Calculations on decomposition of adsorbed RuCl₂(CO)₂ to adsorbed RuCl₂(CO) and adsorbed CO on Ru(0001) with 9.8 preadsorbed O atoms per nm² (1.02 nm² cell) with rev-vdW-DF2 (remark: the barrier may be too high, as the path starts above the reactants' lowest state) yield a Ru-C distance in the transition state (breaking bond) of 2.99 Å, a magnitude of the transition state's imaginary frequency (rigid slab) of 55 cm-1, a net Bader charge on the adsorbate in the transition state of -0.19 e and a zero-point correction to the forward barrier of -0.04 eV.